Relaxed structures from a DFT study of interstitial Be at the perfect basal screw dislocation in GaN (P63mc)

They can include metastable forms and reference structures, such as a clean host or a free molecule. Learned potentials proposed many of the starting structures, and made any amorphous part.

The defect in the dipole's cell (BeGa288N288, charge +1, net moment 1 μB), relaxed in r2SCAN:
577
Lattice="16.6421 -15.5336 1.5917 16.5744 15.5336 -1.592 0 0 12.7345" pbc="T T T"
N 23.264 7.471 -0.707
Ga 10.38 8.038 -0.615
N 21.406 4.919 -0.466
N 12.221 7.419 -0.47
Ga 21.429 8.119 -0.538
N 21.44 10.064 -0.501
Ga 12.259 10.598 -0.465
Ga 12.219 5.473 -0.425
Ga 17.725 5.515 -0.365
N 17.742 7.459 -0.427
Ga 15.901 8.082 -0.406
N 15.918 10.028 -0.392
Ga 17.75 10.686 -0.395
N 15.898 4.853 -0.341
N 17.76 12.632 -0.309
Ga 15.926 13.26 -0.27
N 12.198 2.249 -0.21
N 17.711 2.269 -0.216
Ga 15.874 2.906 -0.194
Ga 17.726 0.322 0.018
N 15.912 -0.331 0.085
Ga 12.235 0.306 0.155
N 3.86 2.285 0.229
Ga 15.927 -2.281 0.271
Ga 29.726 2.881 0.288
N 12.247 -2.93 0.376
Ga 21.476 -2.269 0.381
N 10.429 -0.329 0.365
Ga 10.417 -2.271 0.526
N 25.986 2.189 0.498
Ga 7.604 2.904 0.57
N 7.607 4.853 0.626
N 10.404 -5.502 0.658
Ga 23.326 -4.834 0.71
Ga 26.049 5.476 0.685
N 23.326 -2.85 0.761
Ga 6.705 -4.831 0.934
Ga 24.2 2.947 0.885
N 24.198 4.886 0.916
Ga 24.205 8.102 0.867
N 27.047 -5.553 0.962
N 6.697 -2.88 0.964
Ga 27.115 -2.453 1.017
Ga 9.44 5.475 0.971
N 9.435 7.428 0.967
Ga 20.476 5.549 1.129
N 20.497 7.486 1.065
Ga 13.148 8.049 1.133
N 13.169 9.989 1.139
Ga 20.509 10.698 1.108
N 28.943 -3.004 1.237
Ga 4.863 -2.257 1.18
N 27.187 -0.537 1.185
N 9.389 2.242 1.232
N 13.144 4.842 1.189
N 18.651 4.878 1.227
Ga 14.977 5.488 1.241
N 14.989 7.433 1.186
Ga 18.656 8.11 1.159
N 18.671 10.054 1.187
Ga 14.998 10.658 1.204
Ga 6.648 0.359 1.328
N 20.455 2.29 1.255
Ga 18.62 2.932 1.349
N 15.015 12.603 1.303
Ga 18.672 13.277 1.293
N 4.845 -0.309 1.406
N 14.96 2.257 1.413
Ga 13.125 2.897 1.372
N 32.577 -0.325 1.506
Ga 28.9 0.249 1.495
Ga 1.173 0.334 1.511
Ga 20.446 0.346 1.547
N 18.652 -0.321 1.635
Ga 14.985 0.31 1.661
N 14.998 -13.269 1.781
Ga 18.678 -12.605 1.782
N 13.169 -0.336 1.761
N 18.692 -10.654 1.936
N 15.008 -2.924 1.88
Ga 13.17 -2.284 1.939
Ga 18.694 -2.274 1.869
Ga 9.445 0.314 1.948
N 28.769 2.199 1.872
Ga 4.793 2.936 1.859
N 13.158 -10.702 2.046
Ga 14.998 -10.047 1.96
Ga 20.53 -10.014 2.015
N 14.999 -8.095 2.009
Ga 18.694 -7.438 2.017
N 18.706 -5.485 1.991
Ga 15.005 -4.874 1.988
N 20.545 -2.885 1.986
N 6.589 2.249 2.04
N 20.536 -8.062 2.106
Ga 13.157 -7.471 2.086
N 13.169 -5.518 2.08
Ga 20.545 -4.846 2.069
Ga 26.916 2.769 2.126
N 9.467 -2.905 2.16
Ga 6.661 5.492 2.209
N 9.464 -8.102 2.261
Ga 24.239 -7.458 2.325
N 24.255 -5.497 2.317
Ga 9.476 -4.853 2.26
N 26.946 4.763 2.256
Ga 24.341 -2.318 2.41
Ga 23.17 0.48 2.437
N 7.638 -5.481 2.5
Ga 26.118 -4.936 2.545
Ga 7.647 -2.248 2.545
Be 26.43 -0.558 2.542
Ga 23.252 5.539 2.516
N 23.262 7.479 2.473
N 26.156 -3.005 2.625
N 23.212 2.399 2.556
N 10.384 4.839 2.6
Ga 10.378 8.05 2.577
Ga 21.426 8.123 2.642
N 24.767 -0.438 2.674
N 21.406 4.917 2.716
N 12.218 7.423 2.718
N 21.439 10.067 2.682
Ga 12.249 10.619 2.724
N 3.933 -2.889 2.771
N 7.694 -0.306 2.761
Ga 10.371 2.896 2.823
Ga 21.368 2.983 2.796
N 15.898 4.855 2.843
Ga 12.218 5.477 2.761
Ga 17.724 5.516 2.815
N 17.741 7.46 2.756
Ga 15.9 8.085 2.779
N 15.915 10.031 2.796
Ga 17.747 10.688 2.789
Ga 29.824 -2.307 2.864
N 17.752 12.635 2.875
Ga 15.915 13.263 2.913
Ga 3.91 0.35 3.049
N 12.199 2.25 2.975
N 17.71 2.272 2.963
Ga 15.873 2.909 2.988
N 29.847 -0.363 3.059
N 2.092 -0.309 3.079
Ga 31.639 0.312 3.111
N 21.504 -0.281 3.164
Ga 17.72 0.326 3.199
N 15.911 -0.331 3.268
Ga 12.236 0.306 3.339
N 17.756 -13.253 3.354
Ga 15.919 -12.623 3.383
N 3.86 2.285 3.412
N 15.927 -10.674 3.538
Ga 17.765 -10.025 3.534
N 17.771 -2.908 3.47
Ga 15.926 -2.282 3.454
N 10.43 -0.329 3.549
Ga 29.708 2.875 3.463
N 21.46 -10.647 3.609
N 17.769 -8.073 3.603
Ga 15.924 -7.456 3.598
N 15.935 -5.503 3.583
Ga 17.771 -4.861 3.57
N 12.247 -2.93 3.559
Ga 21.513 -2.246 3.561
Ga 12.213 -10.084 3.659
N 12.222 -8.123 3.684
Ga 21.469 -7.436 3.712
N 21.486 -5.477 3.68
Ga 12.243 -4.876 3.673
Ga 10.417 -2.271 3.709
Ga 10.395 -7.454 3.834
N 10.403 -5.504 3.841
Ga 7.604 2.905 3.753
N 7.608 4.854 3.809
N 23.305 -8.085 3.898
Ga 23.328 -4.856 3.899
N 25.893 2.289 3.856
Ga 26.039 5.483 3.864
N 23.335 -2.885 3.956
Ga 6.706 -4.833 4.115
N 6.697 -2.882 4.147
N 27.15 -0.471 4.069
Ga 24.122 3.029 4.113
N 24.169 4.938 4.117
Ga 24.201 8.104 4.051
N 27.042 -5.536 4.163
Ga 9.441 5.476 4.155
N 9.435 7.428 4.153
N 20.496 7.492 4.247
Ga 27.097 -2.38 4.278
Ga 25.517 0.444 4.252
Ga 20.473 5.556 4.306
Ga 13.144 8.062 4.319
Ga 18.654 8.113 4.341
N 13.161 10.005 4.325
Ga 20.507 10.701 4.29
N 28.919 -2.976 4.432
Ga 4.863 -2.258 4.363
N 9.389 2.242 4.416
N 20.453 2.303 4.432
N 13.145 4.843 4.373
N 18.649 4.882 4.41
Ga 14.976 5.492 4.425
N 14.985 7.438 4.37
N 18.67 10.057 4.37
Ga 14.991 10.667 4.39
Ga 6.647 0.359 4.512
Ga 18.612 2.938 4.527
N 14.999 12.617 4.489
Ga 18.669 13.279 4.474
N 4.845 -0.309 4.589
Ga 28.822 0.274 4.634
N 14.962 2.258 4.597
Ga 13.126 2.898 4.556
N 32.552 -0.323 4.69
Ga 1.157 0.334 4.695
Ga 20.458 0.365 4.678
N 18.674 -0.317 4.798
Ga 14.988 0.311 4.846
N 13.172 -0.335 4.945
N 14.983 -13.271 4.96
Ga 18.678 -12.606 4.965
Ga 18.701 -2.273 5.045
Ga 4.793 2.935 5.042
N 18.693 -10.655 5.119
Ga 14.993 -10.048 5.139
N 15.009 -2.922 5.064
Ga 13.17 -2.283 5.122
Ga 9.444 0.314 5.131
N 28.746 2.225 5.053
N 13.153 -10.706 5.228
Ga 20.531 -10.013 5.199
N 14.997 -8.095 5.191
Ga 18.694 -7.437 5.199
N 18.708 -5.483 5.173
Ga 15.005 -4.873 5.17
Ga 20.547 -4.845 5.245
N 20.553 -2.881 5.154
N 6.589 2.249 5.223
N 20.536 -8.061 5.289
Ga 13.156 -7.469 5.262
N 13.169 -5.517 5.259
N 9.467 -2.905 5.343
N 9.461 -8.097 5.441
Ga 9.475 -4.852 5.442
Ga 26.938 2.894 5.363
Ga 6.66 5.492 5.391
Ga 24.245 -7.453 5.512
N 24.266 -5.489 5.507
N 26.956 4.842 5.45
Ga 24.336 -2.3 5.569
N 7.637 -5.48 5.684
Ga 26.12 -4.892 5.746
Ga 7.646 -2.248 5.728
N 24.558 -0.338 5.687
Ga 23.236 5.563 5.722
N 23.257 7.495 5.667
N 23.144 2.387 5.758
N 10.384 4.838 5.783
Ga 10.377 8.056 5.758
Ga 21.42 8.13 5.828
N 26.148 -2.933 5.86
N 7.693 -0.306 5.944
N 21.392 4.935 5.904
Ga 12.217 5.48 5.943
N 12.216 7.426 5.9
N 17.741 7.463 5.94
N 21.437 10.071 5.866
Ga 12.238 10.643 5.91
N 3.931 -2.886 5.953
Ga 22.974 0.538 5.983
Ga 10.371 2.896 6.006
Ga 21.312 3.017 5.997
N 15.899 4.856 6.026
Ga 17.725 5.519 6
Ga 15.899 8.089 5.961
N 15.914 10.036 5.977
Ga 17.746 10.691 5.972
Ga 29.806 -2.288 6.052
N 17.716 2.273 6.147
N 17.75 12.638 6.057
Ga 15.913 13.267 6.096
N 29.764 -0.336 6.23
Ga 3.907 0.35 6.23
N 12.199 2.249 6.157
Ga 15.876 2.909 6.171
N 2.087 -0.307 6.257
Ga 31.599 0.313 6.286
N 15.926 -0.328 6.448
N 21.387 -0.31 6.369
Ga 17.741 0.326 6.379
N 17.751 -13.253 6.535
Ga 12.235 0.306 6.521
Ga 15.915 -12.624 6.559
N 17.777 -2.904 6.649
Ga 15.93 -2.28 6.634
N 3.858 2.285 6.594
Ga 29.723 2.897 6.632
N 15.926 -10.674 6.717
Ga 17.764 -10.025 6.714
N 12.247 -2.929 6.741
N 10.429 -0.329 6.732
N 21.46 -10.648 6.792
Ga 12.228 -10.051 6.839
N 17.768 -8.073 6.784
Ga 15.924 -7.453 6.778
N 15.936 -5.501 6.764
Ga 17.773 -4.859 6.752
Ga 21.492 -2.281 6.752
N 12.227 -8.1 6.866
Ga 21.469 -7.433 6.894
N 21.486 -5.47 6.861
Ga 12.244 -4.875 6.855
Ga 10.416 -2.271 6.892
Ga 7.604 2.903 6.936
Ga 10.392 -7.448 7.015
N 10.402 -5.5 7.024
N 25.911 2.278 6.984
N 7.607 4.853 6.991
N 23.304 -8.085 7.078
Ga 23.328 -4.846 7.078
N 23.33 -2.864 7.113
Ga 25.632 0.353 7.117
Ga 26.029 5.517 7.053
Ga 24.196 8.119 7.242
N 27.04 -5.529 7.344
Ga 6.704 -4.83 7.298
N 6.696 -2.88 7.329
Ga 24.135 2.996 7.323
N 24.169 4.913 7.297
Ga 9.439 5.475 7.336
N 9.433 7.426 7.331
N 20.495 7.494 7.435
Ga 4.862 -2.257 7.545
Ga 27.087 -2.288 7.523
Ga 20.47 5.561 7.506
Ga 13.143 8.065 7.498
Ga 18.654 8.115 7.526
N 13.161 10.011 7.501
Ga 20.508 10.702 7.476
N 28.901 -2.945 7.622
N 9.388 2.241 7.599
N 20.45 2.303 7.632
N 13.145 4.841 7.553
N 18.648 4.882 7.596
Ga 14.975 5.493 7.607
N 14.984 7.44 7.552
N 18.671 10.058 7.552
Ga 14.993 10.669 7.573
Ga 6.646 0.359 7.694
Ga 13.126 2.897 7.738
Ga 18.608 2.937 7.721
N 15.005 12.616 7.673
Ga 18.672 13.28 7.656
N 4.843 -0.308 7.77
N 14.961 2.257 7.778
N 27.143 -0.38 7.912
N 32.542 -0.317 7.858
Ga 1.152 0.335 7.87
Ga 28.889 0.324 7.881
Ga 20.451 0.369 7.933
N 18.668 -0.317 7.997
Ga 14.988 0.31 8.024
N 14.982 -13.27 8.137
Ga 18.675 -12.606 8.146
N 13.171 -0.335 8.125
N 15.01 -2.921 8.244
Ga 18.694 -2.273 8.233
N 28.787 2.271 8.23
Ga 4.791 2.935 8.224
N 18.692 -10.655 8.301
Ga 15.001 -10.04 8.32
N 20.542 -2.886 8.344
Ga 13.171 -2.283 8.304
Ga 9.444 0.314 8.315
N 13.162 -10.687 8.402
Ga 20.53 -10.014 8.381
N 15.001 -8.089 8.373
Ga 13.16 -7.458 8.446
Ga 18.693 -7.439 8.382
N 13.17 -5.509 8.443
N 18.704 -5.485 8.355
Ga 15.008 -4.871 8.353
Ga 20.543 -4.852 8.433
N 6.587 2.249 8.406
N 20.535 -8.062 8.47
N 9.467 -2.902 8.526
Ga 26.964 2.92 8.499
N 9.453 -8.074 8.627
Ga 9.475 -4.849 8.627
N 26.965 4.862 8.612
Ga 6.659 5.488 8.574
Ga 24.241 -7.456 8.693
N 24.257 -5.495 8.683
Ga 24.327 -2.288 8.744
N 24.57 -0.345 8.672
N 7.634 -5.47 8.87
Ga 26.112 -4.901 8.927
Ga 7.646 -2.247 8.911
Ga 23.248 5.544 8.913
N 23.26 7.482 8.851
Ga 10.378 8.043 8.937
N 23.165 2.339 8.958
N 10.384 4.837 8.965
Ga 21.424 8.127 9.015
N 21.438 10.069 9.05
N 26.126 -2.965 9.05
N 3.932 -2.885 9.136
N 7.692 -0.306 9.127
N 21.403 4.92 9.089
Ga 12.218 5.475 9.125
N 12.218 7.42 9.08
N 17.741 7.462 9.123
Ga 15.9 8.086 9.143
Ga 12.239 10.634 9.09
Ga 29.815 -2.279 9.241
Ga 10.371 2.894 9.189
Ga 21.343 2.993 9.194
N 15.897 4.855 9.208
Ga 17.722 5.518 9.186
N 15.918 10.032 9.156
Ga 17.75 10.689 9.155
N 17.76 12.635 9.24
N 12.2 2.249 9.34
N 17.707 2.272 9.333
Ga 15.926 13.266 9.278
N 2.087 -0.306 9.434
N 29.831 -0.331 9.443
Ga 3.907 0.351 9.411
Ga 23.104 0.483 9.375
Ga 15.871 2.909 9.355
Ga 31.641 0.321 9.485
N 15.909 -0.331 9.63
N 21.419 -0.306 9.569
Ga 17.718 0.325 9.565
N 17.751 -13.253 9.716
Ga 15.917 -12.621 9.74
Ga 12.237 0.305 9.704
Ga 26.115 0.288 9.682
N 17.771 -2.909 9.832
Ga 15.926 -2.281 9.819
N 3.857 2.285 9.777
Ga 29.74 2.904 9.826
N 15.927 -10.671 9.899
Ga 17.765 -10.025 9.898
N 15.934 -5.5 9.948
Ga 17.771 -4.862 9.936
N 12.248 -2.927 9.925
Ga 21.486 -2.278 9.94
N 10.43 -0.328 9.915
N 21.457 -10.648 9.975
Ga 12.238 -10.042 10.018
N 12.231 -8.093 10.048
N 17.769 -8.074 9.968
Ga 15.925 -7.451 9.963
N 21.48 -5.481 10.044
Ga 12.245 -4.872 10.04
Ga 21.467 -7.439 10.077
Ga 10.417 -2.27 10.076
N 25.996 2.239 10.08
Ga 7.603 2.903 10.119
Ga 10.396 -7.443 10.202
N 10.404 -5.495 10.208
N 7.606 4.851 10.175
Ga 26.042 5.507 10.233
N 23.302 -8.09 10.26
Ga 23.32 -4.849 10.254
N 23.314 -2.879 10.279
Ga 24.201 8.113 10.425
N 27.043 -5.549 10.518
Ga 6.704 -4.826 10.485
N 6.696 -2.877 10.514
Ga 24.197 2.94 10.489
N 24.197 4.88 10.472
Ga 9.438 5.472 10.519
N 9.43 7.423 10.514
N 20.496 7.489 10.617
Ga 4.862 -2.256 10.73
Ga 27.078 -2.325 10.687
N 13.145 4.84 10.737
Ga 20.473 5.553 10.687
N 14.988 7.434 10.735
Ga 13.148 8.053 10.677
Ga 18.656 8.111 10.71
N 13.171 9.994 10.674
N 18.672 10.055 10.737
Ga 20.509 10.699 10.66
N 28.905 -2.955 10.802
N 9.388 2.242 10.783
N 20.44 2.294 10.81
N 18.648 4.88 10.779
Ga 14.976 5.489 10.791
Ga 15 10.66 10.753
Ga 18.675 13.277 10.842
Ga 6.646 0.358 10.877
Ga 13.125 2.895 10.923
Ga 18.609 2.935 10.903
N 15.024 12.606 10.852
N 27.16 -0.404 11.038
N 4.843 -0.307 10.953
N 32.572 -0.32 11.05
N 14.961 2.256 10.964
Ga 1.171 0.336 11.058
Ga 28.928 0.294 11.08
Ga 20.427 0.356 11.105
N 18.638 -0.323 11.169
Ga 14.986 0.309 11.211
N 15 -13.264 11.325
Ga 18.675 -12.605 11.329
N 13.17 -0.335 11.311
N 15.01 -2.922 11.43
Ga 18.691 -2.276 11.415
N 28.808 2.246 11.415
Ga 4.791 2.934 11.408
N 18.691 -10.654 11.485
Ga 15.005 -10.039 11.506
N 18.701 -5.489 11.541
Ga 15.008 -4.872 11.539
N 20.536 -2.904 11.524
Ga 13.17 -2.284 11.49
Ga 9.444 0.314 11.498
N 13.165 -10.682 11.588
Ga 20.53 -10.014 11.566
N 15.003 -8.088 11.558
Ga 13.162 -7.46 11.633
Ga 18.692 -7.441 11.567
N 13.17 -5.511 11.629
Ga 20.541 -4.859 11.616
N 6.587 2.249 11.59
N 20.535 -8.062 11.658
N 9.467 -2.903 11.711
Ga 26.98 2.884 11.655
N 9.459 -8.08 11.81
Ga 9.476 -4.85 11.812
N 24.464 -0.374 11.78
N 26.971 4.834 11.79
Ga 6.659 5.488 11.759
Ga 24.233 -7.462 11.877
N 24.241 -5.504 11.866
Ga 24.304 -2.268 11.909
N 7.636 -5.474 12.053
Ga 26.098 -4.938 12.09
Ga 7.646 -2.247 12.096
N 23.17 2.352 12.096
Ga 23.259 5.526 12.079
N 26.099 -3.014 12.187
N 10.383 4.839 12.15
N 3.935 -2.888 12.322
N 7.692 -0.306 12.312
Ga 29.837 -2.298 12.417
Ga 10.37 2.895 12.373
Ga 21.358 2.987 12.356
N 29.868 -0.354 12.625
N 2.095 -0.308 12.624
Ga 26.085 0.249 12.607
Ga 3.913 0.351 12.598
Ga 23.067 0.474 12.616
N 21.326 -0.333 12.7
Ga 31.661 0.317 12.671
N 17.757 -13.251 12.904
Ga 15.921 -12.62 12.932
N 17.772 -2.908 13.021
N 15.927 -10.671 13.087
Ga 17.765 -10.025 13.085
Ga 15.924 -7.453 13.15
N 15.934 -5.502 13.134
Ga 17.772 -4.862 13.122
N 21.458 -10.649 13.159
Ga 12.239 -10.055 13.206
N 12.232 -8.103 13.234
N 17.768 -8.074 13.155
N 21.484 -5.472 13.233
Ga 12.244 -4.876 13.226
Ga 21.469 -7.433 13.264
N 23.301 -8.091 13.447
Ga 10.397 -7.453 13.388
